According to r2SCAN meta-GGA, the potassium sodium chromium oxide KNaCrO₃ (space group C2/c, No. 15) has a net spin moment of 0.33 μB per atom.
At the DFT-LDA level, the calcium manganese silicide CaMnSi (space group P4/nmm, No. 129) (uniaxial strain ε = +1.5% along [001]) shows a net spin moment of 0.62 μB per atom.
At the DFT (PBE) level, Re₂SeTe₃ (space group P3m1, No. 156) shows a net spin moment of 0.08 μB per atom.
At the WC level, KRb3Ni2O4 (space group Amm2) (+2.4% biaxial strain in the (001) plane) shows a net spin moment of 0.40 μB per atom.
According to DFT (PBEsol), the chromium tungsten nitride CrWN₂ (space group P6̄m2, No. 187) has a net spin moment of 0.18 μB per atom.
At the AM05 level, the scandium iron sulfide ScFeS₃ (space group Pm3̄m, No. 221) (remark: doubtful) shows a net spin moment of 0.51 μB per atom.
According to PBE+U, pyrochlore Gd₂Hf₂O₇ has a net spin moment of 1.27 μB per atom.
According to DFT (PBE), the V-Au-Sn compound V₁₇Au₃Sn₆ (space group P31m, No. 157) has a net spin moment of 0.06 μB per atom.
At the DFT-LDA level, the silver lithium manganese sulfide AgLiMnS₂ (space group I4̄m2, No. 119) (remark: not the ground state) shows a net spin moment of 0.82 μB per atom.
According to PBE+D3(BJ), the tungsten titanium rhenium sulfide W₂TiReS₈ (space group P3m1, No. 156) (uniaxial strain ε = -2% along [112̄0]) has a net spin moment of 0.03 μB per atom.
According to DFT (PBE), the titanium bismuth oxide Ti₈BiO₇ (space group Cmmm, No. 65) (+2.4% (001) biaxial strain) has a net spin moment of 0.05 μB per atom.
According to DFT (PBE), Cu2FeSn (space group Amm2) (at 6 GPa) has a net spin moment of 0.54 μB per atom.
According to BLYP, HfTaNbVO₈ (space group Cmm2, No. 35) has a net spin moment of 0.24 μB per atom.
According to r2SCAN meta-GGA, Li2NiW2O8 (space group P-1) has a net spin moment of 0.00 μB per atom.
According to PBE+D3(BJ), V3ReS4Se4 (space group P3m1) (at 4 GPa) has a net spin moment of 0.14 μB per atom.
According to r2SCAN+rVV10, Cu₂SiO₄ (space group I4̄2m, No. 121) (remark: not the ground state) has a net spin moment of 0.29 μB per atom.
At the r2SCAN meta-GGA level, the cobalt silicide Co₂Si (space group Fm3̄m, No. 225) ((110)-layered antiferromagnetic order) shows a net spin moment of 0.00 μB per atom.
According to DFT (PBEsol), EuGaAl3 (space group I-4m2) has a net spin moment of 1.38 μB per atom.
At the r2SCAN meta-GGA level, the barium iron zirconium oxide BaFe₂ZrO₆ (space group P4/mmm, No. 123) shows a net spin moment of 0.79 μB per atom.
At the r2SCAN meta-GGA level, the Fe-Cu-Ni compound Fe₂CuNi₅ (space group Pmmm, No. 47) (+1% (001) biaxial strain) shows a net spin moment of 1.22 μB per atom.
At the WC level, PbSrFeBiO₆ (space group F4̄3m, No. 216) (remark: not the ground state) shows a net spin moment of 0.29 μB per atom.
According to DFT-LDA, Mn2PCl (space group P3m1) has a net spin moment of 0.08 μB per atom.
At the DFT (PBE) level, TiNiAl2 (space group I4/mmm) shows a net spin moment of 0.27 μB per atom.
According to DFT (PBEsol), the Mn-Fe compound MnFe₂ (space group Fmmm, No. 69) ((001)-plane biaxial strain: -4.5%, cell clamped out of plane) has a net spin moment of 1.49 μB per atom.